First-principles data

crystal & system & method & remark & quadrupole interaction constant C_Q of the ⁷¹Ga nucleus [MHz] \\
\hline
Ga-Zn-O in the amorphous phase (Ga:Zn at. ratio 5:1) & Ga atom (bonded to 4 O; 3.75 Å from the defect) at an O vacancy (charge 0; the missing O was bonded to 3 Ga; nearest metals Ga at 1.6 Å, Ga at 1.6 Å, Ga at 2.9 Å, Zn at 3.7 Å and Ga at 3.7 Å) & LAK on r2SCAN geometries & such values missed their lab check; a learned potential made the glass & 19.5 \\
In-Ga-O in the amorphous phase (In:Ga at. ratio 1:5) & Ga atom (bonded to 4 O; 3.81 Å from the defect) at interstitial H (charge +1; as a hydroxyl; nearest metals Ga at 2.5 Å, Ga at 2.6 Å, In at 2.8 Å, Ga at 2.8 Å and In at 2.9 Å) & LAK on r2SCAN geometries & such values missed their lab check; a learned potential made the glass; the sign means little, as η is near 1 & -16.0 \\
amorphous Ga-Zn oxide (Ga:Zn = 2:1) & Ga atom (bonded to 4 O; 3.51 Å from the defect) at interstitial H (charge -1; as a hydroxyl; nearest metals Ga at 2.4 Å, Zn at 2.7 Å, Ga at 2.8 Å, Ga at 3.0 Å and Ga at 3.0 Å) & HSE06 on r2SCAN geometries & such values missed their lab check; a learned potential made the glass; metals trap two of the electrons & 16.6 \\
amorphous form of Ga2O3 & Ga atom (bonded to 5 O; 2.50 Å from the defect) at an O vacancy with one H 3.0 Å away (charge -1; as H on metal; the missing O was bonded to 3 Ga; the metals nearest to the vacant site are Ga at 1.0 Å, Ga at 1.8 Å, Ga at 2.5 Å, Ga at 3.0 Å and Ga at 3.2 Å) & HSE06 on r2SCAN geometries & such values missed their lab check; a learned potential made the glass; metals trap two of the electrons; includes a lasting rearrangement of the glass & -13.3 \\